Relaxed structures from a DFT study of interstitial B in Al4Sb3As (P-43m)

They can include metastable forms and reference structures, such as a clean host or a free molecule. Learned potentials proposed many of the starting structures, and made any amorphous part.

A periodic cell (Al24As6BSb18, charge -1), relaxed in r2SCAN+rVV10 with forces of up to 0.13 eV/Å left:
49
Lattice="-6.0351 -6.0351 6.0351 -6.0351 6.0351 6.0351 -6.0351 0 -12.0703" pbc="T T T"
Sb -9.06 -0.039 -9.018
Al -7.514 1.536 -7.54
Al -10.621 -1.431 -7.379
As -5.856 0.261 -6.221
Sb -9.113 2.979 -6.014
Sb -9.174 -3.128 -5.892
Al -7.224 -1.219 -4.87
Al -10.732 -4.765 -4.585
Al -10.663 1.405 -4.549
Sb -12.087 -3.052 -3.121
Sb -8.953 -0.088 -3.133
Sb -3.054 -0.033 -3.01
Sb -12.096 2.984 -2.956
Sb -6.198 -3.129 -2.895
Sb -6.054 2.983 -2.948
Sb -14.973 0.116 -2.833
Al -10.449 -1.673 -1.595
Al -4.688 -1.437 -1.461
Al -10.574 4.605 -1.514
Al -7.539 1.402 -1.425
Al -13.228 1.565 -0.997
As -11.941 -0.352 -0.127
Sb -8.931 -3.063 0.044
As -6.069 -0.002 0.047
Sb -9.136 2.979 0.006
B -12.9 2.822 0.856
Al -11.062 1.549 1.175
Al -13.475 -1.551 1.41
Al -10.577 -4.503 1.48
Al -4.609 1.429 1.484
Al -7.527 4.481 1.494
Al -7.511 -1.405 1.553
Sb -9.224 0.104 2.915
Sb -15.007 -0.031 2.957
Sb -6.046 -3.025 3.118
Sb -6.062 2.965 3.074
Al -7.519 -4.633 4.644
Al -10.59 -1.448 4.589
Al -7.599 1.403 4.571
Al -13.497 1.261 4.725
As -6.108 0.014 6.046
Sb -9.187 2.967 6.036
As -6.122 5.891 6.032
Sb -9.067 -3.026 6.081
As -12.039 -0.129 6.163
Al -7.547 -1.386 7.534
Al -7.566 4.469 7.502
Al -10.626 1.377 7.611
Al -10.604 -1.448 10.592

A periodic cell (Al24As6BSb18, charge -1), relaxed in r2SCAN+rVV10 with forces of up to 0.11 eV/Å left:
49
Lattice="-6.0351 -6.0351 6.0351 -6.0351 6.0351 6.0351 -6.0351 0 -12.0703" pbc="T T T"
Al -7.608 -1.495 -10.47
Sb -9.105 0.053 -8.962
Al -7.348 1.534 -7.59
Al -10.643 -1.417 -7.406
As -6.03 0.02 -6.071
Sb -8.987 3.036 -6.118
Sb -9.034 -3.013 -6.036
As -12.07 0.026 -5.95
Al -7.468 -1.415 -4.609
Al -4.626 1.489 -4.595
Al -10.645 1.567 -4.574
Al -13.415 -1.531 -4.494
Sb -11.804 -3.154 -3.187
Sb -9.005 0.083 -3.067
Sb -6.022 -2.993 -3.025
Sb -15.051 -0.092 -2.962
Sb -3.083 0.019 -3.014
Sb -12.158 2.955 -2.908
Al -10.573 -1.457 -1.55
Al -7.421 1.523 -1.493
Al -10.629 4.569 -1.46
Al -4.599 -1.452 -1.394
Al -13.552 1.197 -1.203
B -15.062 -0.593 -0.522
Sb -9.038 -2.991 -0.003
As -6.035 0.046 0.018
As -11.747 0.071 0.031
Sb -8.972 3.083 0
As -0.405 0.058 0.066
Al -16.254 0.789 0.824
Al -13.538 -1.182 1.169
Al -7.479 -1.423 1.458
Al -10.451 1.538 1.51
Al -4.597 1.485 1.493
Al -7.467 4.644 1.491
Sb -12.129 -2.895 2.903
Sb -15.066 -0.037 3.035
Sb -6.069 -2.993 3.091
Sb -9.004 0.02 3.086
Sb -6.039 3.061 3.094
Al -7.685 -4.478 4.6
Al -10.695 -1.4 4.569
Al -13.535 1.479 4.572
Al -7.473 1.467 4.676
Al -4.873 4.767 4.788
As -12.097 0.054 6.049
Sb -9.148 -2.891 6.092
Sb -9.112 2.971 6.134
Al -10.681 1.406 7.599

A periodic cell (Al24As6BSb18, charge +2, atomic moments summing to 0.5 μB), relaxed in r2SCAN+rVV10 with forces of up to 0.20 eV/Å left:
49
Lattice="-6.0351 -6.0351 6.0351 -6.0351 6.0351 6.0351 -6.0351 0 -12.0703" pbc="T T T"
Sb -8.973 -0.028 -9.002
Al -7.467 1.448 -7.381
Al -10.627 4.581 -7.359
As -12.056 -5.991 -5.995
Sb -9.011 -2.983 -6.012
As -5.989 0.038 -5.985
Sb -9.048 3.015 -5.803
Al -11.141 0.884 -5.169
Al -10.61 -4.55 -4.558
Al -7.482 -1.345 -4.568
Al -4.528 1.484 -4.573
Al -13.418 4.574 -4.574
B -10.011 2.063 -3.954
Sb -12.075 -2.993 -2.959
Sb -6.061 -2.942 -2.98
Sb -2.998 -0.004 -2.998
Sb -9.05 0.223 -3.003
Sb -11.853 3.026 -2.996
Sb -15.09 -0.016 -2.946
Al -10.634 -1.346 -1.454
Al -13.469 1.467 -1.455
Al -4.549 -1.445 -1.404
Al -7.365 1.507 -1.315
Al -10.515 4.679 -1.341
Sb -9.062 -2.963 -0.042
As -12.063 0.058 0.01
As -6.017 -0.05 0.062
Sb -9.008 3.036 0.065
Al -7.51 -1.454 1.462
Al -13.416 -1.347 1.543
Al -4.583 1.369 1.509
Al -10.676 1.528 1.452
Al -7.426 4.596 1.51
Sb -6.069 -3.113 2.941
Sb -9.158 -0.004 2.95
Sb -12.038 -3.024 3.035
Sb -15.069 0.055 3.037
Sb -5.971 3.001 3.078
Al -4.541 -1.611 4.443
Al -7.626 1.483 4.465
Al -7.481 -4.598 4.606
Al -10.624 -1.445 4.611
Al -13.494 1.484 4.619
As -6.47 -0.457 5.625
Sb -9.144 -3.114 6.033
As -12.075 -0.017 6.03
Sb -9.021 3.005 6.104
Al -10.616 1.375 7.472
Al -7.649 -1.606 7.559

A periodic cell (Al24As6BSb18, charge +3), relaxed in HSE06:
49
Lattice="-6.0351 -6.0351 6.0351 -6.0351 6.0351 6.0351 -6.0351 0 -12.0703" pbc="T T T"
Al -7.51 1.407 -7.529
As -6.064 -0.035 -6.092
Sb -9.072 2.979 -6.068
As -11.953 -5.914 -5.912
Sb -9.298 -3.251 -5.948
B -10.69 -4.661 -4.664
Al -7.518 -1.493 -4.699
Al -10.692 1.403 -4.659
Al -4.651 1.397 -4.571
Sb -11.991 -3.251 -3.259
Al -9.062 -3.051 -3.002
Sb -9.087 -0.058 -3.045
Sb -3.024 -0.01 -3.016
Sb -12.111 2.978 -3.045
Sb -6.103 3.015 -3.045
Al -10.752 -1.484 -1.485
Al -13.589 1.409 -1.49
Al -10.67 4.571 -1.517
Al -16.667 -1.417 -1.413
Al -4.607 -1.426 -1.438
Al -7.485 1.415 -1.443
Sb -9.085 -3.055 -0.056
Sb -9.08 3.032 -0.068
As -12.154 -0.035 -0.046
As -6.043 0.009 0.004
Al -10.63 1.401 1.349
Al -13.585 -1.47 1.406
Al -7.476 -1.44 1.415
Al -1.428 -1.423 1.427
Al -7.522 4.551 1.448
Al -4.603 1.448 1.497
Sb -15.314 0.101 2.789
Sb -6.063 -3.059 2.979
Sb -3.043 -0.069 3.031
Sb -9.095 -0.025 2.964
Sb -12.104 2.985 2.984
Sb -6.05 3.049 3.038
Al -10.617 -1.509 4.546
Al -7.533 1.458 4.524
Al -7.462 -4.59 4.618
Al -4.663 -1.484 4.592
Al -13.5 1.327 4.581
Sb -9.076 -3.06 6.036
As -12.064 -0.078 6.019
As -6.099 -0.011 5.974
Sb -9.049 3.039 5.997
Al -7.478 -1.48 7.415
Al -10.605 1.45 7.443
Sb -9.061 -0.063 9.011

A periodic cell (Al24As6BSb18, charge +2, net moment 1 μB), relaxed in HSE06:
49
Lattice="-6.0351 -6.0351 6.0351 -6.0351 6.0351 6.0351 -6.0351 0 -12.0703" pbc="T T T"
Al -7.496 1.411 -7.551
As -6.048 -0.009 -6.097
Sb -9.062 2.981 -6.081
Sb -9.295 -3.229 -5.953
As -11.955 -5.932 -5.925
B -10.699 -4.669 -4.671
Al -7.513 -1.478 -4.716
Al -10.678 1.416 -4.642
Al -4.639 1.422 -4.581
Sb -11.99 -3.236 -3.246
Al -9.059 -3.043 -3.004
Sb -9.091 -0.045 -3.043
Sb -3.026 -0.01 -3.026
Sb -12.119 2.983 -3.03
Sb -6.099 3.029 -3.048
Al -10.766 -1.477 -1.475
Al -4.611 -1.433 -1.451
Al -13.606 1.422 -1.474
Al -7.492 1.422 -1.459
Al -10.664 4.587 -1.523
Al -16.671 -1.43 -1.426
Sb -9.08 3.03 -0.07
Sb -9.086 -3.055 -0.048
As -12.155 -0.002 -0.033
As -6.046 0.009 -0.002
Al -13.589 -1.45 1.406
Al -7.488 -1.45 1.408
Al -1.431 -1.427 1.428
Al -10.639 1.423 1.369
Al -7.516 4.544 1.448
Al -4.595 1.435 1.494
Sb -15.305 0.093 2.799
Sb -6.072 -3.068 2.966
Sb -3.048 -0.083 3.041
Sb -9.097 -0.027 2.96
Sb -12.107 2.991 2.988
Sb -6.056 3.025 3.034
Al -7.539 1.442 4.532
Al -7.46 -4.611 4.609
Al -10.617 -1.507 4.555
Al -4.674 -1.503 4.588
Al -13.507 1.305 4.58
Sb -9.069 -3.07 6.028
As -12.053 -0.084 6.038
As -6.091 -0.009 5.984
Sb -9.057 3.034 6.002
Al -7.473 -1.496 7.418
Al -10.597 1.429 7.456
Sb -9.049 -0.076 9.016

A periodic cell (Al24As6BSb18, charge +1), relaxed in HSE06 with forces of up to 0.12 eV/Å left:
49
Lattice="-6.0351 -6.0351 6.0351 -6.0351 6.0351 6.0351 -6.0351 0 -12.0703" pbc="T T T"
Sb -8.969 -0.018 -8.997
Al -7.485 1.477 -7.351
Al -10.586 4.553 -7.337
As -12.039 -6.007 -5.984
Sb -9.006 -2.99 -6.004
As -5.995 0.056 -5.962
Sb -9.011 3.043 -5.763
Al -11.212 0.799 -5.299
Al -10.592 -4.558 -4.537
Al -7.511 -1.325 -4.547
Al -4.537 1.505 -4.548
Al -13.399 4.553 -4.54
B -10.135 1.945 -4.067
Sb -6.062 -2.93 -2.986
Sb -2.99 0.007 -2.984
Sb -9.035 0.25 -2.981
Sb -11.823 3.046 -2.972
Sb -12.067 -2.996 -2.95
Sb -15.081 -0.017 -2.94
Al -10.614 -1.323 -1.471
Al -13.445 1.495 -1.473
Al -4.547 -1.444 -1.401
Al -7.39 1.497 -1.333
Al -10.541 4.676 -1.34
Sb -9.069 -2.952 -0.035
As -12.052 0.079 0.009
As -6.012 -0.038 0.071
Sb -8.995 3.061 0.067
Al -10.664 1.55 1.44
Al -7.509 -1.452 1.462
Al -13.416 -1.347 1.525
Al -4.586 1.37 1.521
Al -7.425 4.602 1.517
Sb -6.06 -3.119 2.937
Sb -9.157 0.005 2.947
Sb -12.039 -3.004 3.055
Sb -15.05 0.049 3.06
Sb -5.966 3.013 3.087
Al -4.527 -1.631 4.431
Al -7.637 1.496 4.451
Al -7.467 -4.596 4.624
Al -10.613 -1.449 4.611
Al -13.496 1.501 4.618
As -6.556 -0.546 5.526
Sb -9.139 -3.115 6.05
As -12.063 -0.009 6.032
Sb -9.015 3.012 6.109
Al -10.601 1.371 7.471
Al -7.644 -1.616 7.57

A periodic cell (Al24As6BSb18, net moment 1 μB), relaxed in HSE06:
49
Lattice="-6.0351 -6.0351 6.0351 -6.0351 6.0351 6.0351 -6.0351 0 -12.0703" pbc="T T T"
Sb -8.995 -0.043 -8.99
Al -7.554 1.474 -7.325
Al -10.591 4.556 -7.332
As -12.058 -6.005 -5.986
Sb -9.04 -3.004 -6.031
As -6.029 0.047 -5.975
Sb -9.008 3.095 -5.722
Al -10.505 0.469 -5.524
Al -7.608 -1.284 -4.572
Al -4.565 1.498 -4.559
Al -13.425 4.546 -4.553
Al -10.61 -4.556 -4.531
B -10.178 1.914 -4.118
Sb -6.117 -2.913 -3.01
Sb -3.016 0.01 -2.98
Sb -11.85 2.989 -3.046
Sb -12.095 -3.002 -2.935
Sb -15.089 -0.029 -2.944
Sb -9.028 0.308 -2.924
Al -10.624 -1.316 -1.484
Al -13.452 1.488 -1.49
Al -4.586 -1.455 -1.413
Al -10.611 4.634 -1.385
Al -7.37 1.524 -1.29
Sb -9.085 -2.944 -0.029
As -12.037 0.101 0.008
As -6.013 -0.038 0.092
Sb -9.019 3.084 0.066
Al -7.526 -1.452 1.48
Al -13.404 -1.305 1.537
Al -4.58 1.377 1.534
Al -10.662 1.564 1.464
Al -7.44 4.609 1.523
Sb -6.08 -3.13 2.933
Sb -9.14 0.031 2.978
Sb -12.043 -2.992 3.059
Sb -15.074 0.045 3.078
Sb -5.981 3.017 3.094
Al -4.607 -1.606 4.46
Al -7.59 1.475 4.512
Al -7.491 -4.587 4.627
Al -10.604 -1.446 4.615
Al -13.512 1.507 4.622
As -6.483 -0.435 5.644
As -12.072 -0.009 6.032
Sb -9.132 -3.096 6.072
Sb -9.041 3.015 6.088
Al -7.601 -1.574 7.547
Al -10.608 1.374 7.474

A periodic cell (Al24As6BSb18, charge -1), relaxed in HSE06 with forces of up to 0.13 eV/Å left:
49
Lattice="-6.0351 -6.0351 6.0351 -6.0351 6.0351 6.0351 -6.0351 0 -12.0703" pbc="T T T"
B -5.935 -0.059 -11.176
Sb -9.03 0.031 -9
Al -10.56 -1.404 -7.412
Al -7.557 1.552 -7.43
As -12.032 0.038 -5.996
As -6.109 0.04 -6.041
Sb -9.12 3.125 -5.951
Sb -9.106 -3.046 -5.911
Al -4.657 1.505 -4.665
Al -13.465 -1.428 -4.568
Al -7.477 -1.455 -4.546
Al -10.622 1.481 -4.511
Al -10.684 -4.617 -4.401
Al -13.296 4.582 -4.282
Sb -3.081 0.083 -3.161
Sb -5.969 -2.975 -2.963
Sb -15.009 0.049 -3.007
Sb -9.022 0.029 -2.988
Sb -12.064 -2.932 -2.899
Sb -12.018 2.892 -2.768
Al -7.459 1.512 -1.451
Al -10.597 -1.374 -1.375
Al -4.442 -1.414 -1.445
Al -10.594 4.617 -1.366
Al -13.533 1.404 -1.268
As -5.978 0.037 -0.096
Sb -9.016 -2.954 0.035
As -12.048 0.001 0.142
Sb -9.004 3.053 0.06
Al -7.433 -1.32 1.403
Al -4.486 1.394 1.35
Al -10.574 1.486 1.516
Al -7.41 4.621 1.49
Al -13.54 -1.402 1.564
Sb -5.88 -2.815 2.877
Sb -5.929 2.936 2.908
Sb -12.032 -2.969 3.045
Sb -8.986 0.049 3.069
Sb -15.037 0.071 3.166
Al -7.495 -4.343 4.202
Al -10.559 -1.414 4.623
Al -7.403 1.527 4.611
Al -13.436 1.503 4.672
As -6.652 5.662 5.114
Sb -8.948 -3.008 5.99
As -11.985 0.04 6.089
Sb -8.868 3.14 6.117
Al -10.488 1.519 7.453
Al -10.594 -1.456 10.473

A periodic cell (Al24As6BSb18, charge -2, net moment 1 μB), relaxed in HSE06:
49
Lattice="-6.0351 -6.0351 6.0351 -6.0351 6.0351 6.0351 -6.0351 0 -12.0703" pbc="T T T"
Sb -8.941 -0.049 -9.119
Al -7.466 1.448 -7.54
Al -10.526 -1.393 -7.445
Al -10.632 4.647 -7.093
As -6.071 -0.03 -6.115
As -12.02 0.029 -5.986
Sb -8.931 2.96 -5.97
Sb -9.065 -3.034 -5.941
B -11.63 5.754 -5.554
Al -4.725 1.518 -4.737
Al -10.649 -4.756 -4.59
Al -7.446 -1.463 -4.561
Al -13.13 4.617 -4.564
Al -13.492 -1.387 -4.494
Al -10.558 1.462 -4.525
Sb -3.189 0.131 -3.21
Sb -11.999 -3.017 -3.024
Sb -8.991 0.004 -2.976
Sb -5.948 -2.965 -2.946
Sb -15.113 -0.037 -2.852
Sb -11.999 2.928 -2.866
Al -10.61 -1.421 -1.429
Al -4.428 -1.382 -1.397
Al -7.441 1.508 -1.433
Al -10.528 4.571 -1.41
Al -13.509 1.434 -1.338
As -0.959 -0.172 -0.934
Sb -9.026 -2.947 0.027
As -5.964 0.082 -0.024
As -12.031 0.004 0.091
Sb -8.959 3.054 0.095
Al -7.428 -1.33 1.418
Al -13.504 -1.427 1.533
Al -10.568 1.48 1.506
Al -4.544 1.473 1.512
Al -7.414 4.65 1.591
Sb -5.951 -2.851 2.95
Sb -12.015 -2.963 3.057
Sb -8.993 0.044 3.076
Sb -15.013 0.068 3.117
Sb -5.904 3.092 3.143
Al -7.814 -4.162 4.223
Al -7.423 1.521 4.639
Al -10.627 -1.341 4.654
Al -13.459 1.513 4.659
Sb -9.099 -2.875 6.111
As -12.046 0.08 6.135
Sb -8.921 3.084 6.161
Al -10.518 1.473 7.561

A periodic cell (Al24As6BSb18, charge -3), relaxed in HSE06 with forces of up to 0.14 eV/Å left:
49
Lattice="-6.0351 -6.0351 6.0351 -6.0351 6.0351 6.0351 -6.0351 0 -12.0703" pbc="T T T"
Sb -8.961 -0.035 -9.112
Al -7.473 1.446 -7.532
Al -10.512 -1.399 -7.434
Al -10.694 4.698 -7.076
As -6.084 -0.053 -6.13
As -12.005 0.021 -5.976
Sb -8.95 2.972 -5.996
Sb -9.074 -3.052 -5.909
B -11.708 5.723 -5.571
Al -4.762 1.548 -4.792
Al -10.727 -4.802 -4.619
Al -7.419 -1.497 -4.537
Al -13.504 -1.373 -4.486
Al -10.551 1.477 -4.521
Al -13.153 4.646 -4.53
Sb -3.182 0.181 -3.312
Sb -12.005 -3.014 -3.021
Sb -8.979 0.002 -2.984
Sb -5.858 -2.906 -2.888
Sb -15.124 -0.044 -2.828
Sb -12.013 2.917 -2.85
Al -10.609 -1.41 -1.435
Al -7.417 1.493 -1.435
Al -10.517 4.553 -1.415
Al -4.187 -1.28 -1.336
Al -13.512 1.427 -1.314
As -1.153 -0.24 -0.943
Sb -9.012 -2.934 0.007
As -5.914 0.078 -0.039
As -12.03 -0.004 0.107
Sb -8.94 3.04 0.091
Al -7.386 -1.336 1.407
Al -13.523 -1.441 1.529
Al -10.576 1.501 1.517
Al -4.548 1.491 1.514
Al -7.405 4.66 1.588
Sb -5.946 -2.87 2.97
Sb -8.974 0.042 3.049
Sb -12.012 -2.956 3.052
Sb -15.034 0.077 3.091
Sb -5.914 3.102 3.151
Al -7.815 -4.197 4.233
Al -10.609 -1.324 4.644
Al -13.444 1.535 4.616
Al -7.412 1.498 4.644
Sb -9.096 -2.861 6.104
As -12.056 0.078 6.109
Sb -8.901 3.016 6.214
Al -10.536 1.431 7.572

A periodic cell (Al24As6BSb18, charge -1, net moment 2 μB), relaxed in HSE06 with forces of up to 0.16 eV/Å left:
49
Lattice="-6.0351 -6.0351 6.0351 -6.0351 6.0351 6.0351 -6.0351 0 -12.0703" pbc="T T T"
Sb -8.984 0.006 -9.069
Al -7.479 1.497 -7.505
Al -10.543 -1.414 -7.43
As -6.075 0.002 -6.085
As -12.027 0.033 -5.995
Sb -8.978 3.022 -5.956
Sb -9.055 -3.039 -5.945
B -11.6 5.802 -5.547
Al -4.697 1.517 -4.699
Al -7.455 -1.451 -4.553
Al -10.585 -4.744 -4.53
Al -13.471 -1.407 -4.514
Al -10.571 1.466 -4.537
Al -13.254 4.708 -4.543
Sb -3.163 0.086 -3.179
Sb -11.995 -3.021 -3.018
Sb -5.964 -2.976 -2.961
Sb -9.002 0.019 -2.982
Sb -15.06 0.016 -2.905
Sb -11.988 3.015 -2.931
Al -10.598 -1.419 -1.43
Al -4.473 -1.414 -1.401
Al -13.481 1.491 -1.377
Al -7.449 1.504 -1.43
Al -10.537 4.604 -1.395
Al -16.616 -1.322 -1.187
Sb -9.026 -2.95 0.038
As -5.99 0.048 -0.021
As -12.03 0.025 0.056
Sb -8.981 3.049 0.081
Al -13.485 -1.405 1.525
Al -7.443 -1.352 1.454
Al -10.572 1.474 1.499
Al -4.571 1.454 1.483
Al -7.417 4.619 1.559
Sb -5.962 -2.898 2.986
Sb -12.02 -2.964 3.057
Sb -14.98 0.056 3.144
Sb -8.995 0.057 3.084
Sb -5.896 3.074 3.11
Al -7.764 -4.262 4.299
Al -10.605 -1.364 4.645
Al -7.425 1.537 4.642
Al -13.445 1.52 4.676
As -6.954 5.651 5.097
Sb -9.08 -2.915 6.114
As -12.041 0.05 6.122
Sb -8.956 3.076 6.168
Al -10.549 1.463 7.543

A periodic cell (Al24As6BSb18, charge +3), relaxed in DD-RSH-CAM:
49
Lattice="-6.0351 -6.0351 6.0351 -6.0351 6.0351 6.0351 -6.0351 0 -12.0703" pbc="T T T"
Al -7.508 1.408 -7.528
As -6.064 -0.035 -6.092
Sb -9.073 2.979 -6.067
Sb -9.299 -3.252 -5.95
As -11.954 -5.914 -5.913
B -10.691 -4.663 -4.666
Al -7.518 -1.493 -4.7
Al -10.692 1.401 -4.659
Al -4.651 1.397 -4.572
Sb -11.992 -3.252 -3.259
Al -9.063 -3.052 -3.003
Sb -9.088 -0.057 -3.044
Sb -3.024 -0.009 -3.015
Sb -12.11 2.978 -3.046
Sb -6.103 3.016 -3.044
Al -10.753 -1.484 -1.485
Al -13.589 1.41 -1.49
Al -10.669 4.572 -1.517
Al -16.668 -1.416 -1.412
Al -4.609 -1.426 -1.438
Al -7.485 1.413 -1.443
Sb -9.085 -3.055 -0.054
Sb -9.079 3.033 -0.069
As -12.155 -0.035 -0.046
As -6.042 0.01 0.004
Al -10.631 1.401 1.348
Al -13.584 -1.468 1.407
Al -7.476 -1.44 1.414
Al -1.426 -1.423 1.426
Al -7.522 4.552 1.447
Al -4.604 1.446 1.497
Sb -15.314 0.1 2.789
Sb -6.062 -3.059 2.979
Sb -3.042 -0.07 3.032
Sb -9.095 -0.025 2.964
Sb -12.102 2.985 2.984
Sb -6.05 3.05 3.038
Al -10.617 -1.508 4.547
Al -7.533 1.457 4.524
Al -7.461 -4.591 4.619
Al -4.662 -1.484 4.594
Al -13.5 1.326 4.58
Sb -9.076 -3.061 6.038
As -12.063 -0.079 6.019
As -6.099 -0.01 5.973
Sb -9.048 3.04 5.996
Al -7.476 -1.48 7.416
Al -10.605 1.449 7.441
Sb -9.061 -0.063 9.011

A periodic cell (Al24As6BSb18, charge +2, net moment 1 μB), relaxed in DD-RSH-CAM:
49
Lattice="-6.0351 -6.0351 6.0351 -6.0351 6.0351 6.0351 -6.0351 0 -12.0703" pbc="T T T"
Al -7.495 1.41 -7.55
As -6.048 -0.009 -6.097
Sb -9.062 2.981 -6.081
Sb -9.295 -3.229 -5.953
As -11.955 -5.932 -5.925
B -10.699 -4.669 -4.671
Al -7.512 -1.477 -4.717
Al -10.679 1.415 -4.643
Al -4.64 1.421 -4.581
Sb -11.99 -3.236 -3.246
Al -9.06 -3.044 -3.004
Sb -9.091 -0.045 -3.043
Sb -3.026 -0.01 -3.026
Sb -12.119 2.983 -3.03
Sb -6.099 3.029 -3.048
Al -10.766 -1.476 -1.474
Al -4.612 -1.432 -1.451
Al -13.606 1.421 -1.473
Al -7.491 1.421 -1.458
Al -10.665 4.587 -1.522
Al -16.672 -1.429 -1.425
Sb -9.08 3.03 -0.07
Sb -9.086 -3.055 -0.048
As -12.155 -0.002 -0.033
As -6.046 0.009 -0.002
Al -13.588 -1.449 1.405
Al -7.487 -1.449 1.407
Al -1.431 -1.427 1.427
Al -10.64 1.423 1.368
Al -7.516 4.545 1.447
Al -4.596 1.434 1.493
Sb -15.305 0.093 2.799
Sb -6.072 -3.068 2.966
Sb -3.048 -0.083 3.041
Sb -9.097 -0.027 2.96
Sb -12.107 2.991 2.988
Sb -6.056 3.025 3.034
Al -7.538 1.441 4.532
Al -7.46 -4.612 4.61
Al -10.617 -1.506 4.556
Al -4.674 -1.503 4.589
Al -13.507 1.304 4.581
Sb -9.069 -3.07 6.028
As -12.053 -0.084 6.038
As -6.091 -0.009 5.984
Sb -9.057 3.034 6.002
Al -7.472 -1.495 7.417
Al -10.598 1.429 7.456
Sb -9.049 -0.076 9.015

A periodic cell (Al24As6BSb18, charge +1), relaxed in DD-RSH-CAM with forces of up to 0.11 eV/Å left:
49
Lattice="-6.0351 -6.0351 6.0351 -6.0351 6.0351 6.0351 -6.0351 0 -12.0703" pbc="T T T"
Sb -8.967 -0.018 -8.996
Al -7.485 1.478 -7.351
Al -10.586 4.553 -7.334
As -12.039 -6.007 -5.984
Sb -9.006 -2.99 -6.003
As -5.996 0.057 -5.962
Sb -9.011 3.043 -5.764
Al -11.212 0.799 -5.3
Al -10.592 -4.558 -4.538
Al -7.512 -1.324 -4.548
Al -4.537 1.505 -4.549
Al -13.398 4.554 -4.541
B -10.134 1.946 -4.066
Sb -6.063 -2.929 -2.986
Sb -2.99 0.008 -2.984
Sb -9.035 0.249 -2.982
Sb -11.824 3.045 -2.972
Sb -12.066 -2.997 -2.949
Sb -15.082 -0.017 -2.939
Al -10.615 -1.322 -1.472
Al -13.446 1.496 -1.474
Al -4.547 -1.444 -1.4
Al -7.388 1.493 -1.331
Al -10.544 4.677 -1.338
Sb -9.069 -2.952 -0.037
As -12.051 0.081 0.008
As -6.011 -0.04 0.072
Sb -8.994 3.061 0.066
Al -10.665 1.552 1.439
Al -7.509 -1.452 1.462
Al -13.414 -1.345 1.522
Al -4.586 1.368 1.522
Al -7.424 4.602 1.517
Sb -6.06 -3.119 2.937
Sb -9.158 0.006 2.946
Sb -12.041 -3.005 3.054
Sb -15.051 0.047 3.06
Sb -5.964 3.013 3.087
Al -4.527 -1.63 4.432
Al -7.635 1.495 4.453
Al -7.466 -4.596 4.626
Al -10.613 -1.449 4.611
Al -13.495 1.5 4.618
As -6.559 -0.549 5.522
Sb -9.139 -3.115 6.05
As -12.063 -0.01 6.031
Sb -9.015 3.013 6.111
Al -10.601 1.369 7.471
Al -7.642 -1.614 7.569

A periodic cell (Al24As6BSb18, net moment 1 μB), relaxed in DD-RSH-CAM:
49
Lattice="-6.0351 -6.0351 6.0351 -6.0351 6.0351 6.0351 -6.0351 0 -12.0703" pbc="T T T"
Sb -8.994 -0.043 -8.987
Al -7.554 1.475 -7.323
Al -10.591 4.556 -7.33
As -12.057 -6.005 -5.986
Sb -9.04 -3.001 -6.03
As -6.029 0.048 -5.975
Sb -9.008 3.095 -5.722
Al -10.503 0.466 -5.527
Al -7.608 -1.282 -4.571
Al -4.565 1.498 -4.56
Al -13.425 4.548 -4.554
Al -10.61 -4.557 -4.531
B -10.18 1.913 -4.119
Sb -6.119 -2.912 -3.01
Sb -3.016 0.011 -2.98
Sb -11.852 2.99 -3.046
Sb -12.094 -3.002 -2.934
Sb -15.089 -0.029 -2.942
Sb -9.027 0.309 -2.924
Al -10.624 -1.313 -1.486
Al -13.453 1.489 -1.49
Al -4.586 -1.455 -1.413
Al -10.614 4.635 -1.383
Al -7.367 1.521 -1.287
Sb -9.086 -2.943 -0.032
As -12.036 0.104 0.006
As -6.011 -0.041 0.094
Sb -9.019 3.084 0.065
Al -7.527 -1.451 1.48
Al -13.401 -1.303 1.534
Al -4.58 1.376 1.535
Al -10.663 1.565 1.463
Al -7.439 4.609 1.522
Sb -6.082 -3.133 2.931
Sb -9.141 0.032 2.978
Sb -12.045 -2.993 3.058
Sb -15.074 0.043 3.078
Sb -5.979 3.018 3.093
Al -4.608 -1.607 4.458
Al -7.589 1.476 4.512
Al -7.49 -4.587 4.629
Al -10.605 -1.446 4.615
Al -13.511 1.506 4.622
As -6.485 -0.437 5.642
As -12.073 -0.01 6.032
Sb -9.132 -3.096 6.072
Sb -9.041 3.016 6.089
Al -7.6 -1.574 7.548
Al -10.608 1.372 7.473

A periodic cell (Al24As6BSb18, charge -1), relaxed in DD-RSH-CAM with forces of up to 0.14 eV/Å left:
49
Lattice="-6.0351 -6.0351 6.0351 -6.0351 6.0351 6.0351 -6.0351 0 -12.0703" pbc="T T T"
B -5.936 -0.059 -11.176
Sb -9.03 0.031 -9.002
Al -10.559 -1.403 -7.411
Al -7.559 1.553 -7.429
As -12.033 0.038 -5.996
As -6.111 0.04 -6.042
Sb -9.107 -3.047 -5.91
Sb -9.121 3.126 -5.949
Al -4.66 1.504 -4.667
Al -13.465 -1.427 -4.568
Al -7.476 -1.455 -4.547
Al -10.623 1.48 -4.512
Al -10.685 -4.616 -4.402
Al -13.295 4.58 -4.283
Sb -3.082 0.083 -3.161
Sb -5.969 -2.975 -2.964
Sb -9.022 0.029 -2.989
Sb -15.009 0.05 -3.007
Sb -12.064 -2.933 -2.898
Sb -12.017 2.89 -2.766
Al -7.459 1.513 -1.451
Al -10.597 -1.373 -1.374
Al -4.443 -1.414 -1.444
Al -10.594 4.619 -1.365
Al -13.534 1.403 -1.265
As -5.98 0.037 -0.098
Sb -9.015 -2.955 0.035
As -12.048 0 0.143
Sb -9.004 3.053 0.06
Al -4.486 1.392 1.347
Al -7.432 -1.319 1.402
Al -10.574 1.485 1.515
Al -7.409 4.621 1.491
Al -13.539 -1.401 1.564
Sb -5.876 -2.814 2.875
Sb -5.927 2.934 2.908
Sb -12.03 -2.969 3.045
Sb -8.986 0.049 3.07
Sb -15.038 0.073 3.166
Al -7.495 -4.34 4.201
Al -10.559 -1.413 4.624
Al -7.402 1.526 4.612
Al -13.434 1.503 4.673
As -6.655 5.66 5.114
Sb -8.947 -3.009 5.991
As -11.985 0.039 6.09
Sb -8.866 3.143 6.116
Al -10.486 1.518 7.45
Al -10.594 -1.456 10.473
